Computed values

Q: What does PET-MAD-S 1.6 (machine-learned potential) give for a (010)-oriented surface of Cs<sub>2</sub>Li<sub>3</sub>At<sub>5</sub> (C2/m) (9.6 Å thick layer)?
A: The surface energy is 0.12 J/m2.

Q: What does r²SCAN give for Ta<sub>4</sub>IrC<sub>2</sub> (P2<sub>1</sub>/m)?
A: The density of states within about 0.4 eV of the Fermi level is 0.455 states/eV per atom.

Q: What does r2SCAN+rVV10 give for Fe substituting for Ge (Fe<sub>Ge</sub>) in α-cristobalite GeO<sub>2</sub> (substitution level 1/8)?
A: The substitution energy is 2.40 eV.

Q: What does PBEsol give for a slab model of the (110) surface of ScAg<sub>8</sub>Zn<sub>2</sub> (thickness ≈ 8 Å, indices referred to the ordered cell)?
A: The density of states within about 0.2 eV of the Fermi level is 0.449 states/eV per atom.

Q: What does PET-OMat-S (machine-learned potential) give for V<sub>5</sub>Mn<sub>6</sub>Si (Cmmm)?
A: The bulk modulus is 209 GPa.

Q: What does TM give for Ta<sub>2</sub>Mo<sub>4</sub>B<sub>3</sub>C (Amm2) (remark: doubtful: the cell and its end members may not have kept one structure)?
A: The energy of mixing from TaMo2B2 and TaMo2C2 in the P4/mbm structure is 37.70 meV/atom.

Task: estimate the r2SCAN+rVV10 result for Cd<sub>3</sub>Zn<sub>2</sub>Te<sub>5</sub> (Cm).
Answer: hole mass (harmonic mean over directions) 0.236 m_e

Task: estimate the HSEsol result for the (001) surface of SrCuSn2 (Cmcm) (6.8 Å film).
Answer: work function 4.15 eV